Computed values

Crystal	Space group	System	Theory	Remark	Result
4H-SiC	P6_3mc	(Si_C + Ga_Si) complex, in its lowest form at each charge	HSE06	not checked against measurements	algebraically smallest eigenvalue of Pij, the elastic dipole tensor, in the 0 charge state (positive if the crystal expands) 18.5 eV; second-largest principal component of the elastic dipole tensor for charge state 0 (positive if the defect expands the lattice) 29.4 eV; elastic dipole tensor, max. principal value (q = 0, > 0 for expansion) 30.5 eV
w-AlN	-	(V_N + Y_Al) complex, in its lowest form at each charge	HSE06	not checked against measurements	algebraically smallest eigenvalue of Pij, the elastic dipole tensor, in the 0 charge state (positive if the crystal expands) 9.1 eV; second-largest principal component of the elastic dipole tensor for charge state 0 (positive if the defect expands the lattice) 12.1 eV; elastic dipole tensor, max. principal value (q = 0, > 0 for expansion) 17.0 eV
zinc-blende CdTe	F-43m	F on Te's site next to a vacancy of Cd, in its lowest form at each charge	DD-r2SCAN	not checked against measurements	lowest of the three principal elastic dipole components, charge -1, Fermi level pinned to the VBM (positive = lattice dilation) -10.4 eV; intermediate principal value of the elastic dipole tensor (positive = expansive) for charge state -1, Fermi level at the VBM -6.4 eV; largest principal elastic dipole component, q = -1, Fermi level referenced to and set at the VBM (positive sign for lattice dilation) -5.9 eV
m-HfO2	-	(Nb_Hf + C_O) complex, in its lowest form at each charge	HSE06	the supercell may bias an open shell's anisotropy; not checked against measurements	lowest of the three principal elastic dipole components, charge -2, Fermi level pinned to the VBM (positive = lattice dilation) 2.9 eV; intermediate principal value of the elastic dipole tensor (positive = expansive) for charge state -2, Fermi level at the VBM 3.6 eV; largest principal elastic dipole component, q = -2, Fermi level referenced to and set at the VBM (positive sign for lattice dilation) 12.6 eV
ordered Hf0.5Zr0.5O2	Pc	(Ti_Hf + N_O) complex, an ordered alloy, in its lowest form at each charge	HSE06	not checked against measurements	lowest of the three principal elastic dipole components, charge +1, Fermi level pinned to the VBM (positive = lattice dilation) -5.5 eV; intermediate principal value of the elastic dipole tensor (positive = expansive) for charge state +1, Fermi level at the VBM -1.2 eV; largest principal elastic dipole component, q = +1, Fermi level referenced to and set at the VBM (positive sign for lattice dilation) 2.6 eV
diamond cubic Si	-	(Zn_Si + Sn_Si) complex, in its lowest form at each charge	HSE06	the spin is unsure	algebraically smallest eigenvalue of Pij, the elastic dipole tensor, in the 0 charge state (positive if the crystal expands) -2.6 eV; second-largest principal component of the elastic dipole tensor for charge state 0 (positive if the defect expands the lattice) 13.3 eV; elastic dipole tensor, max. principal value (q = 0, > 0 for expansion) 13.3 eV
zinc-blende InP	F-43m	Se on P's site next to a vacancy of In, in its lowest form at each charge	HSE06	the spin is unsure	algebraically smallest eigenvalue of Pij, the elastic dipole tensor, in the 0 charge state (positive if the crystal expands) -2.2 eV; second-largest principal component of the elastic dipole tensor for charge state 0 (positive if the defect expands the lattice) -2.2 eV; elastic dipole tensor, max. principal value (q = 0, > 0 for expansion) 0.9 eV
cubic Sc2O3	-	(V_O + Zr_Sc) complex, in its lowest form at each charge	DD-r2SCAN	not checked against measurements	lowest of the three principal elastic dipole components, charge -1, Fermi level pinned to the VBM (positive = lattice dilation) 3.0 eV; intermediate principal value of the elastic dipole tensor (positive = expansive) for charge state -1, Fermi level at the VBM 3.8 eV; largest principal elastic dipole component, q = -1, Fermi level referenced to and set at the VBM (positive sign for lattice dilation) 7.5 eV
alpha-quartz GeO2	P3121	P on Ge's site next to Y on Ge's site, in its lowest form at each charge	DD-r2SCAN	not checked against measurements	algebraically smallest eigenvalue of Pij, the elastic dipole tensor, in the 0 charge state (positive if the crystal expands) -1.6 eV; second-largest principal component of the elastic dipole tensor for charge state 0 (positive if the defect expands the lattice) 3.6 eV; elastic dipole tensor, max. principal value (q = 0, > 0 for expansion) 9.6 eV
MgO	Fm-3m	F on O's site next to Ti on Mg's site, in its lowest form at each charge	HSE06	the pair may not be bound; the supercell may bias an open shell's anisotropy; not checked against measurements	lowest of the three principal elastic dipole components, charge +2, Fermi level pinned to the VBM (positive = lattice dilation) 5.2 eV; intermediate principal value of the elastic dipole tensor (positive = expansive) for charge state +2, Fermi level at the VBM 6.7 eV; largest principal elastic dipole component, q = +2, Fermi level referenced to and set at the VBM (positive sign for lattice dilation) 7.1 eV
α-Al2O3	R-3c	C on O's site next to Si on Al's site, in its lowest form at each charge	r2SCAN	the supercell may bias an open shell's anisotropy; not checked against measurements	algebraically smallest eigenvalue of Pij, the elastic dipole tensor, in the 0 charge state (positive if the crystal expands) 0.1 eV; second-largest principal component of the elastic dipole tensor for charge state 0 (positive if the defect expands the lattice) 5.4 eV; elastic dipole tensor, max. principal value (q = 0, > 0 for expansion) 8.1 eV
alpha-BeO	-	(Li_Be + B_Be) complex, in its lowest form at each charge	HSE06	not checked against measurements	algebraically smallest eigenvalue of Pij, the elastic dipole tensor, in the 0 charge state (positive if the crystal expands) 1.2 eV; second-largest principal component of the elastic dipole tensor for charge state 0 (positive if the defect expands the lattice) 2.1 eV; elastic dipole tensor, max. principal value (q = 0, > 0 for expansion) 4.2 eV